DFT results

According to DFT (PBEsol), GaAl₂Co₂Ir (space group I4/mmm, tetragonal) has a volume of 12.1 Å³ per atom.
At the HSE06+D3 level, InSbS4 (space group P2/m) (remark: without LO-TO splitting) shows a top optical phonon of 359 cm⁻¹.
At the GW (G0W0 from r2SCAN) level, Ca2MgSe3 (space group P-3m1) (on the lattice of Ca2MgS3) shows a calculated band gap of 3.52 eV.
At the PET-OMAD-S (machine-learned potential) level, ScMgNO (space group P4/mmm, tetragonal) shows a volume of 10.5 Å³ per atom.
At the DFT (PBEsol) level, Ag₃Pt (space group Pm3̄m, cubic) (+3% uniaxial strain along [111]) shows a calculated band gap of 0.00 eV.
According to DFT (PBEsol), rhombohedral barium bismuth oxide (+1.12% shear strain between [1-100] and [0001]) (remark: doubtful: the cells may differ in a second way, such as a distortion that only some of them made, so their differences needn't come from the stated change) has an energy relative to the unstrained cell of -0.911 meV/atom and a shear stress of 0.183 GPa.
According to HSE12s, Al₂AgNi (space group Fm3̄m, cubic) (remark: without LO-TO splitting) has a top optical phonon of 273 cm⁻¹.
At the N12 level, FeSr₃O (space group Pm3̄m, cubic) shows a calculated band gap of 0.00 eV.
According to HSE06 hybrid DFT, barium metavanadate (space group Pbam, orthorhombic) (on the lattice of BaNb2O6) has a mean distance to the nearest neighbour of 1.846 Å and a mean distance from the V site to its 6 nearest neighbours of 2.006 Å.
According to r2SCAN meta-GGA, ZnPtGe₄N₄ (space group P4₂/mcm, tetragonal) has a hole mass (harmonic mean over directions) of 1.837 m_e.
According to r2SCAN meta-GGA, Ni₂LaZnAs₂ (space group P3̄m1, trigonal) (on the lattice of MgLaNi2As2) has a resistivity at 300 K of 87.9 μΩ cm.
According to DFT-LDA, gallium(III) antimonide (space group C2/m, monoclinic) has a volume of 28.0 Å³ per atom.
According to MACE-MPA-0 (machine-learned potential), CdNi₂Ca (space group R3̄m, rhombohedral) has a shear modulus (Hill average) of 19.59 GPa, a Young's modulus (Hill average) of 52.13 GPa, an elastic constant C11 of 118.7 GPa, an elastic constant C12 of 77.24 GPa, an elastic constant C13 of 19.67 GPa and an elastic constant C33 of 55.01 GPa.
At the HISS level, MgAu2GeO4 (space group I-4) (remark: doubtful) shows a calculated band gap of 1.07 eV.
At the PET-OMAD-S (machine-learned potential) level, K2ZnGeCl6 (space group R3) (+3% biaxial strain in the (10-10) plane) shows a lowest optical phonon at the zone centre (negative if imaginary) of 30.22 cm⁻¹.
According to PET-OMAD-S (machine-learned potential), SnZrTiC (space group P6̄m2, hexagonal) has a lowest optical phonon at the zone centre (negative if imaginary) of 63.90 cm⁻¹.
According to HSE06 hybrid DFT, Zn₂Ni₃La (space group P6/mmm, hexagonal) has an energy of formation of -0.32 eV per atom.
At the r2SCAN meta-GGA level, SnIn₄S₃ (space group I4/mmm, tetragonal) (on the lattice of In4GeS3) shows a density of states within about 0.2 eV of the Fermi level of 0.241 states/eV per atom.
According to DFT (PBEsol), Ga2AlN2P (space group P3m1) (+2% biaxial strain in the (11-20) plane) has an electron-phonon coupling constant λ of 0.256 and an electrons' mean free path at 300 K of 17.41 nm.
At the WC level, In₂CaTe₄ (space group I4/m, tetragonal) shows a mean electron mass of 0.31 electron masses.
According to HSEsol, AuIrMoV (space group Pmmm, orthorhombic) (on the lattice of VMoIrRh) has a calculated band gap of 0.00 eV.
At the LDA (VWN)+SOC level, Mo10AlSn (space group C2/m) shows a calculated band gap of 0.00 eV.
At the DFT (PBEsol) level, PbMgAsP (space group I2₁2₁2₁, orthorhombic) shows an energy of formation of -0.09 eV per atom.
According to r2SCAN+D3(BJ), Ba₂SH₂ (space group P3̄m1, trigonal) (remark: without LO-TO splitting) has a top optical phonon of 769 cm⁻¹.
According to DFT (PBEsol), CdZn2S3 (space group P3m1) has a hole mass (harmonic mean over directions) of 0.384 m_e.
According to PET-OMat-S (machine-learned potential), Ga5AlPN5 (space group P3m1) has a bulk modulus of 141 GPa.
At the PET-OMAD-S (machine-learned potential) level, Zn₃Pb₂S₂Se₃ (space group R3m, rhombohedral) shows a lowest optical phonon at the zone centre (negative if imaginary) of -39.02 cm⁻¹.
According to DFT (PBEsol), SnCdNa₂STe₃ (space group Cm, monoclinic) has a lowest optical phonon at the zone centre (negative if imaginary) of 43.50 cm⁻¹.
According to MS0, ordered HfSe₁.₅S₀.₅ (space group P3̄m1, trigonal) (remark: doubtful: it includes the strain energy of another functional's geometry) has an energy of mixing from HfS2 and HfSe2 in the P-3m1 structure of 2.564 meV/atom.
According to DFT (PBEsol), TiNbMoSi6 (space group P2) has a density of states within about 0.2 eV of the Fermi level of 0.334 states/eV per atom, a shear modulus (Hill average) of 149.5 GPa, a Young's modulus (Hill average) of 353.7 GPa, a Poisson's ratio (Hill average) of 0.183, a longitudinal speed of sound in a polycrystal of 8.431 km/s and a transverse speed of sound in a polycrystal of 5.252 km/s.
At the DFT-LDA level, Ga₂InSb₃ (space group I4̄m2, tetragonal) shows a calculated band gap of 0.00 eV.
According to HSE06 hybrid DFT, ScGaO3 (space group R32) has a calculated smallest direct gap of 5.787 eV.